Calculated properties

r2SCAN with semicore states predicts that the 40 In atoms in amorphous In-Ga-Zn oxide (In:Ga:Zn = 5:1:3) (defect-free, quenched sample 5) (remark: such values missed their lab check, which had only other elements; a learned potential made the glass) has an overall mean magnitude of the ¹¹⁵In NMR quadrupolar coupling C_Q of 223 MHz, a mean absolute value of C_Q (e²qQ/h) for ¹¹⁵In in the 19 InO5 polyhedra of 262 MHz and a mean absolute value of C_Q (e²qQ/h) for ¹¹⁵In in the 19 InO6 polyhedra of 189 MHz.